{"formula": "bare Mo(110) versus amorphous SiO2 with 4.1 OH per nm²", "case": "initial uptake of MoO2Cl2 after the inhibitor (dimethylamino)trimethylsilane (100 Pa; a full layer wherever it stays), precursor at 10 Pa", "xc": "transition-state theory on r2SCAN+rVV10 (no better than guessing on published processes)", "remark": "this method missed its lab check on sticking probabilities; first steps on ideal surfaces, not a film's selectivity; one patch of a glass that a learned potential made; the slab has a lower form; this approach missed its lab check on selectivity; uptake on Mo(110) may be too high", "log10 of the uptake rate on Mo(110) over that on SiO2 (250 °C)": 12.0}